## ZnSiO$_{3}$ (zinc metasilicate) in Pnc2, (0 1 0) surface, 7.2 Å thick
HSE06 results
average nearest-neighbor distance: 1.710 Å
separation of the film's two opposite outermost atomic planes: 7.155 Å
minimum interatomic distance: 1.595 Å